{"compound": "Rb2Po2O5", "space_group": "No. 32", "method": "PBE0", "computed band gap [eV]": 3.26}
{"compound": "osmium disilicide", "space_group": "No. 12", "method": "HSE", "computed band gap [eV]": 0.21, "lab value": "OsSi2 (Cmce): band gap = 1.4 eV (approximate, from intrinsic conduction, high-temperature resistivity)"}